Simulation summary

* freestanding (101)-oriented tetragonal ZrO2 (P42/nmc) thin film with a thickness of 6 cation layers, indices referred to a 3.6 × 3.6 × 5.2 Å cell, clean surfaces, 1 Be substituting for Zr and 1 O vacancy per 45 Å² surface cell, dopants in the top cation layer: r²SCAN+rVV10 (remark: not checked against measurements) effective coordination number averaged over Be sites 3.0, average length of the bonds formed by beryllium 1.564 angstrom, average Bader charge of Be 1.73 e, shortest Be–V_O distance 3.35 angstrom, mean change of the bond vectors well away from the dopants 0.03 angstrom